{"compound": "GaAs", "system": "hydrogen–silicon defect pair (H_i–Si_Ga)", "method": "HSE06 hybrid DFT", "defect magnetic moment μ in the q = +2 state [μ_B]": 0, "defect magnetic moment μ in the q = 0 state [μ_B]": 0}
{"compound": "MgCuAs", "space_group": "P4/nmm", "system": "As vacancy, in the growth that favours it most", "method": "r2SCAN with HSE06 band edges", "remark": "further charges may be stable", "formation energy E_f of the defect with charge +1 for a Fermi level at the top of the valence band [eV]": 2.40, "formation energy E_f of the defect with charge 0 for a Fermi level at the top of the valence band [eV]": 2.62}
{"compound": "EuPdTl2", "space_group": "Cmcm", "system": "(010) surface, ending in Eu over 2 Tl", "method": "r2SCAN meta-GGA", "local moment on the europium atoms nearest the surface [μ_B]": 6.89}
{"compound": "RbYS2", "space_group": "R-3m", "system": "S vacancy, in the growth that favours it most", "method": "r2SCAN+rVV10 with HSE06 band edges", "remark": "further charges may be stable", "ΔH_f (E_F = E_VBM + E_g/2) [eV]": -0.12}
{"compound": "Y2O2(CN2)", "space_group": "P-3m1", "system": "(0001) surface plane, top layer O, then Y", "method": "r2SCAN meta-GGA", "energy separation of unfilled surface states below the conduction-band bottom [eV]": 0.15, "half the trace of the surface stress tensor (tensile positive) [N/m]": 4.6}
{"compound": "GaN", "system": "lithium–lithium defect pair (Li_Ga–Li_Ga)", "method": "r2SCAN meta-GGA", "remark": "the host may rearrange around Li_Ga–Li_Ga(0); the host may rearrange around Li_Ga–Li_Ga(-1)", "(1−/0) acceptor level above the valence band [eV]": 0.71}
{"compound": "Sr2CaBN3", "space_group": "P4/mmm", "system": "(100) surface, ending in half a plane of Sr2N over CaBN2", "method": "r2SCAN meta-GGA", "remark": "The ionisation energy lies outside the usual range, so it may be wrong", "energy separation of unfilled surface states below the conduction-band bottom [eV]": 0.95, "half the trace of the surface stress tensor (tensile positive) [N/m]": 0.4}
{"compound": "Ca4GdO(BO3)3", "space_group": "Cm", "system": "neutral B vacancy, site 2a at 0.73 0 0.37, B-rich", "method": "r2SCAN meta-GGA", "formation energy without structural relaxation [eV]": 11.17, "ΔM_net [μ_B]": 1}
{"compound": "HfZrO4", "space_group": "Pc", "system": "yttrium–gallium defect pair (Y_Hf–Ga_Hf), atomically ordered alloy", "method": "HSE06 hybrid DFT", "remark": "the host may rearrange around Ga_Hf–Y_Hf(+2); shallow levels aren't counted", "highest stable charge state [e]": 2}
{"compound": "(10-1) Y4Mg3Ru2 surface", "space_group": "P2/m", "system": "top layer Mg, then YMg", "method": "r2SCAN meta-GGA", "E_vac − E_F [eV]": 3.5}
{"compound": "Cu4CdZnSn2S8", "space_group": "P-42m", "system": "fluorine substituting for sulfur, Wyckoff 4n, x = 0.26, y = 0.26, z = 0.14", "method": "r2SCAN with HSE06 band edges", "(1−/1+) transition level above the valence band [eV]": 0.76, "(1−/1+) transition level below the conduction band [eV]": 0.37}
{"compound": "(11-2) PdPt2F9 surface", "space_group": "C2", "system": "top layer PtF2, then F, from the bulk band edges", "method": "HSE06 hybrid DFT", "CBM depth below vacuum [eV]": 7.7}
{"compound": "Y5Ir2O12", "space_group": "C2/m", "system": "(100) surface, ending in 2 Y over 2 O, from the bulk band edges", "method": "r2SCAN meta-GGA", "CBM depth below vacuum [eV]": 2.6}
{"compound": "Sc2Te2.688Se0.312", "space_group": "Fddd", "system": "random alloy", "method": "HSE06 hybrid DFT", "calculated E_g (with SOC) [eV]": 0.37, "calculated bowing parameter b of the energy gap [eV]": 0.35, "bowing parameter with spin-orbit coupling [eV]": 0.27}
{"compound": "beta-Si3N4", "space_group": "P63/m", "system": "Si on N's site next to interstitial O", "method": "r2SCAN meta-GGA", "remark": "Si_N–O_i(+3) can rearrange into a lower defect; the host may rearrange around Si_N–O_i(+3); Si_N–O_i(+1) can rearrange into a lower defect; the host may rearrange around Si_N–O_i(+1); Si_N–O_i can rearrange into a lower defect", "(1+/3+) transition level above the valence band [eV]": 0.36}
{"compound": "rutile SnO2", "system": "vacancy–vacancy defect pair (Va_Sn–Va_O)", "method": "HSE06 hybrid DFT", "remark": "v_O–v_Sn can rearrange into a lower defect; shallow levels aren't counted", "minimum stable charge [e]": -2}